Compound, Symmetry, System, Method, Remark, Result
CdHg2ZnS4, P1, -, Stillinger-Weber (force field), -, cell volume per atom 24 Å^3/atom
Zr6MoWN12, Cm, uniaxial strain ∥ [010]: +0.5%, r2SCAN meta-GGA, doubtful, directionally averaged hole effective mass (harmonic mean) 1.641 mₑ
PbLa2O4, Cmcm, -, HSE06 hybrid DFT, -, theoretical min. direct gap 4.054 eV
C10H9NO2, P21, at 2 GPa, HISS, -, theoretical energy band gap 4.1 eV